Within a mean-field microkinetic model on r²SCAN+rVV10//rev-vdW-DF2 (worse than guessing on published processes), thermal-mode ALD Mo on Mo(110) (precursor: MoO2Cl2, co-reactant: CO) (doses: 10 Pa for 2 s then 100 Pa for 10 s, with 5 s purges) (remark: this model missed its lab check; saturation is unsure, as dense layers rebuild the surface; no growth of Mo, with solid MoO2 favoured; that may be false, as this functional puts deposition too far uphill) is found to have a net per-cycle Mo growth at 200 °C of 0.00 atoms/nm².